Calculated properties

| Crystal | Symmetry | System | Theory | Minimum Sr–N interatomic distance in charge state +1 [Å] | Distance of the Sr atom from the lattice site, charge +1 [Å] | Minimum Sr–N interatomic distance in charge state 0 [Å] | Distance of the Sr atom from the lattice site, charge 0 [Å] | Minimum Sr–N interatomic distance in charge state -1 [Å] | Distance of the Sr atom from the lattice site, charge -1 [Å] |
|---|---|---|---|---|---|---|---|---|---|
| h-boron nitride | P6_3/mmc, No. 194 | strontium-for-boron substitution (SrB) | r2SCAN+rVV10 | 2.42 | 1.39 | 2.32 | 1.24 | 2.27 | 1.23 |